NiAl in Pm$\bar{3}$m, #221, atomic nitrogen adsorbed on the (110) surface, unreconstructed, with the step along [1-11], on the vicinal (5 4 -1) surface with terraces 10.5 Å wide, one N per 9.9 Å of step, with N in the terrace's middle, bonded to 2 Ni of the terrace and 2 Al of the terrace by PBEsol (remark: converged only to about 0.04 eV) => change in the work function from the clean surface's -0.04 eV
α-cristobalite SiO2(101) with 4.9 single silanols per nm², band of the Si-O stretch of OH bonded to Si (mixed with the motion of the slab's own bonds; one mode per cell) at the reacting site before the step O-HfCl3* + H2 → O-HfHCl2* + HCl (earlier: HfCl4 binds at O-H and loses Cl as HCl), 1.6 nm² cell by rev-vdW-DF2 (remark: not checked against measurements) => infrared intensity (per cell, field normal to the surface) 14 km/mol
SiF$_4$ adsorbed on the (131) surface of C54-phase TiSi$_2$ with mixed Si/Ti termination (lattice parameters a < b < c) by optB88-vdW//rev-vdW-DF2 (remark: the same calculation in rev-vdW-DF2 missed its lab check) => adsorption energy (negative if bound) -0.60 eV, formation energy (against HF(g), SiH4(g) and H2(g)) -5.96 eV
surface-hydroxylated m-HfO$_2$($\bar{1}$11) (2.3 OH_t and 2.3 OH_br per nm²), O atom (bonded to C; one of 3 alike) of intact adsorbed dicobalt hexacarbonyl tert-butylacetylene, coverage 0.76 per nm² by HSE06 ΔSCF on r2SCAN+rVV10 geometries (remark: its lab check passed, but had no case like this; less sure, as electrons probably drifted into a level that the hole pulls down) => core-level O 1s binding energy (from the vacuum level of the adsorbate-free surface, calibrated to one measured line) 539.31 eV, core-level O 1s binding-energy shift (relative to the substrate's own line) 4.12 eV
Au in Fm$\bar{3}$m, #225, interstitial helium at an intrinsic stacking fault on the (111) plane, relative to its lowest site in the bulk by PBEsol on rescaled r2SCAN geometries (VASP) (remark: not checked against measurements) => site energy (0.3 Å from the fault's middle, beside 4 Au) -0.066 eV
shorted metal-ferroelectric-metal structure of Pca2_1 HfO$_2$(001) with W(110) as top and bottom electrodes, 10 cation planes thick, bcc W strained to fit the film, abrupt single-domain model, polarization counted from cubic fluorite, at the interface that the polarization points away from by r2SCAN+rVV10 (remark: not checked against measurements) => areal density of contacts from the film's O to the electrode's W 19.1 per nm², shortest length of contacts from the film's O to the electrode's W 2.06 Å, mean length of contacts from the film's O to the electrode's W 2.18 Å, areal density of contacts from the film's Hf to the electrode's W 28.0 per nm², shortest length of contacts from the film's Hf to the electrode's W 2.92 Å, mean length of contacts from the film's Hf to the electrode's W 3.43 Å
O monovacancy near the interface of Al$_2$O$_3$-capped, As-terminated GaAs(001), 2.5 Å into the amorphous Al2O3 from interface 1, the upper As-terminated (001) face of GaAs against Al2O3, at a site bonded to 3 Al by r²SCAN (remark: one site in one model; a lower structure may be missing; the same calculation in HSE06 missed its lab check) => effective correlation energy U (charge +1) -0.25 eV
clean wurtzite ZnO(10$\bar{1}$0) slab, ordered monolayer of the carboxylic acid C12H25NO2 (R-COOH → RCOO* + H*, R = 11-aminoundecyl, H* on a surface anion), 3.98 molecules per nm², 2 per cell by rev-vdW-DF2 (remark: this kind of calculation missed its lab check) => monolayer thickness (from the uncoated surface's top atom to the molecules', not counting H) 12.2 Å